crystal; symmetry; system; functional; workfunction [eV]
Pd4Te; P-421c; (110) slab, film thickness 7.6 Å; r2SCAN+SOC; 4.47